hybrid DFT (HSE06) run on Ca₂PtAu (space group Amm2, No. 38) finished: formation energy per atom = -0.85 eV atom⁻¹
vdW-DF3-opt1 run on HfSeH₂ (space group R3m, No. 160) finished: formation energy per atom = -0.87 eV atom⁻¹
optB88-vdW run on Li₂TiSe₃ (space group Imm2, No. 44) finished: formation energy per atom = -1.17 eV atom⁻¹
MACE-MPA-0 (machine-learned potential) run on MoW₂N₆ (space group C222, No. 21) finished: formation energy per atom = -0.17 eV atom⁻¹
DFT (r2SCAN) run on CaNiAuSi₂ (space group I4̄m2, No. 119) finished: formation energy per atom = -0.53 eV atom⁻¹
hybrid DFT (HSE06) run on Sr₂CdO₃ (space group I4/mmm, No. 139) finished: formation energy per atom = -2.20 eV atom⁻¹
r2SCAN+SOC run on SrMg₂Bi₂ (space group P3̄m1, No. 164) finished: formation energy per atom = -0.73 eV atom⁻¹
r2SCAN+SOC run on HfNbTi2N2 (space group Pm) finished: formation energy per atom = -1.31 eV atom⁻¹
DFT (PBEsol) run on ordered GaSb₀.₂As₀.₈ (space group I4̄m2, No. 119) finished: formation energy per atom = -0.26 eV atom⁻¹
TPSS run on VSn₂Se₄Te₂ (space group C2/m, No. 12) (remark: not the ground state; doubtful: it includes the strain energy of another functional's geometry) finished: formation energy per atom = -0.35 eV atom⁻¹
r2SCAN+D3(BJ) run on Ba4RhAsCl2 (space group P2/m) finished: formation energy per atom = -1.65 eV atom⁻¹
MS1 run on Ti₄S₇O (space group P1, No. 1) (remark: doubtful: it includes the strain energy of another functional's geometry) finished: formation energy per atom = -1.40 eV atom⁻¹
SCAN+rVV10 run on Sr₄GeTe₅ (space group I4/mmm, No. 139) (remark: doubtful: it includes the strain energy of another functional's geometry) finished: formation energy per atom = -1.50 eV atom⁻¹
LAK run on AlB₃P₂Sb₂ (space group Cmm2, No. 35) finished: formation energy per atom = 0.18 eV atom⁻¹
TM run on GaSiP (space group R3m, No. 160) (remark: doubtful: it includes the strain energy of another functional's geometry) finished: formation energy per atom = -0.22 eV atom⁻¹
DFT (PBEsol) run on KNaS (space group P6₃/mmc, No. 194) finished: formation energy per atom = -1.05 eV atom⁻¹
MS-PBEl run on orpiment (arsenic(III) sulfide) (remark: doubtful: it includes the strain energy of another functional's geometry) finished: formation energy per atom = -0.09 eV atom⁻¹; vs measured: formation enthalpy = -85.8 kJ/mol (α, orpiment, 298.15 K)
DFT (r2SCAN) run on V2CIn (space group P63/mmc) finished: formation energy per atom = -0.47 eV atom⁻¹
WC run on Al₂BAs₂Sb (space group Imm2, No. 44) finished: formation energy per atom = -0.11 eV atom⁻¹
hybrid DFT (HSE06) run on Sc₃Rh₃Ge₂Si (space group P6̄2m, No. 189) (remark: doubtful: it includes the strain energy of another functional's geometry) finished: formation energy per atom = -1.25 eV atom⁻¹
DFT (r2SCAN) run on CdGaSbSe (space group R3m, No. 160) finished: formation energy per atom = -0.48 eV atom⁻¹
hybrid DFT (HSE06) run on LaTlS₂ (space group R3m, No. 160) finished: formation energy per atom = -1.64 eV atom⁻¹
DFT (LDA) run on Sc₃Ir₃Co₃Al₂In (space group Imm2, No. 44) finished: formation energy per atom = -0.71 eV atom⁻¹
mBEEF run on LiLaRhSb (space group F-43m) finished: formation energy per atom = -0.92 eV atom⁻¹